Simulation summary

## ordered In0.6Al0.4As (No. 160), external pressure of 4 GPa
DFT-HSE06 results
average volume per atom: 24.8 Å^3/atom

## Zr2SnS5Se (No. 156)
HSE06+D3(BJ) results
calculated minimum direct band gap: 1.887 eV